RaPrCuS3 (space group Cmcm, No. 63) by r2SCAN+rVV10 => compression modulus 55 GPa